Calculated properties

Task: estimate the r2SCAN+SOC result for Hf3TiPd2 in P4mm (remark: doubtful: it includes the strain energy of another functional's geometry).
Answer: E_form -0.49 eV per atom

Task: estimate the HSE result for triclinic Ag4Zn2SnSiO8 in P1, triclinic.
Answer: E_form -1.24 eV per atom

Q: What does GGA-PBEsol give for ZrV5Ir2 in P-4m2?
A: The E_form is -0.40 eV per atom.

Q: What does GGA-PBEsol give for Cu2ZrF8 in I422?
A: The E_form is -2.47 eV per atom.

Task: estimate the GGA-PBEsol result for tetragonal Sc2In3 in P4/m, tetragonal.
Answer: E_form -0.45 eV per atom

Q: What does r²SCAN give for Li5SbO5 in C2/m?
A: The E_form is -2.11 eV per atom.

Q: What does HSE give for V3Rh2 in I4/mmm (remark: doubtful: it includes the strain energy of another functional's geometry)?
A: The E_form is -0.38 eV per atom.

Task: estimate the GGA-PBEsol result for pyrite-type SnO2 in Pa-3.
Answer: E_form -1.70 eV per atom
Experimentally, SnO2 (tetragonal, P42/mnm) has a formation enthalpy of -580.7 kJ/mol, or -2.006 eV/atom (298 K).

Task: estimate the r²SCAN result for Cu3AgCd2Ge2S2Te6 in P1.
Answer: E_form -0.27 eV per atom

Task: estimate the GGA-PBEsol result for tetragonal MgAlFe2Ni4C2 in I4/mmm, tetragonal.
Answer: E_form -0.20 eV per atom

Task: estimate the N12 result for monoclinic In3Al3As2Sb4 in Cm, monoclinic.
Answer: E_form -0.03 eV per atom

Q: What does TM give for monoclinic KSnFI2 in P21/m, monoclinic (remark: doubtful: it includes the strain energy of another functional's geometry)?
A: The E_form is -1.63 eV per atom.

Task: estimate the GGA-PBEsol result for Ag2GeO3 in Cmc21.
Answer: E_form -0.82 eV per atom

Q: What does r²SCAN give for orthorhombic CsRbK2Lu4P4O2 in Amm2, orthorhombic?
A: The E_form is -1.70 eV per atom.

Task: estimate the r2SCAN+D3(BJ) result for a nanosheet of trigonal Hf3S2SeTe3 in P31m, trigonal (1 monolayer).
Answer: E_form -1.28 eV per atom

Q: What does GGA-PBEsol give for monoclinic LaY2Fe4Ni5 in C2, monoclinic?
A: The E_form is -0.18 eV per atom.

Task: estimate the SevenNet-l3i5 (machine-learned potential) result for orthorhombic Y2ScTi3Pt3 in Amm2, orthorhombic.
Answer: E_form -0.87 eV per atom

Task: estimate the HSE result for trigonal Sr2PtIn6 in P-3m1, trigonal (remark: doubtful: it includes the strain energy of another functional's geometry).
Answer: E_form -0.48 eV per atom

Q: What does WC give for La2Ni2Au in Cmmm (remark: doubtful: it includes the strain energy of another functional's geometry)?
A: The E_form is -0.48 eV per atom.

Task: estimate the r²SCAN result for tetragonal Pd6NiSn in P4/mmm, tetragonal.
Answer: E_form -0.20 eV per atom

Q: What does LAK give for monoclinic Ca2Y4HfTiP8 in C2/m, monoclinic (remark: doubtful: it includes the strain energy of another functional's geometry)?
A: The E_form is -1.45 eV per atom.

Q: What does HSE give for LaAg3In2 in P63/mmc (remark: doubtful: it includes the strain energy of another functional's geometry)?
A: The E_form is -0.30 eV per atom.

Task: estimate the r2SCAN+D3(BJ)-ATM result for orthorhombic CaZnO2 in Pnma, orthorhombic.
Answer: E_form -2.44 eV per atom

Q: What does MACE-MPA-0 (machine-learned potential) give for tetragonal Fe3CoNi12 in P4/mmm, tetragonal?
A: The E_form is -0.06 eV per atom.